Calculated properties

optB88-vdW//r²SCAN+rVV10 gives the reaction [C4H10O3P]* + Ru(chd)(CO)3 → [C4H10O3P]Ru(chd)(CO)2* + CO (Ru(chd)(CO)3 = tricarbonyl(1,3-cyclohexadiene)ruthenium) at a full inhibitor layer of butylphosphonic acid (bound by BuPO3H2 + OH* → PC4H10O3* + H2O; 0.7 per nm²) on methylated a-SiO2 (SiOCH model) with 2.8 Si-CH3 and 1.4 OH per nm² (A = 1.45 nm² per cell) (remark: not checked against measurements; an unconfirmed saddle; one patch of a glass that a learned potential made; the slab may have a lower form) a transition-state energy (relative to the separated reactants) of 1.53 eV and an activation barrier (from the adsorbed state) of 2.42 eV.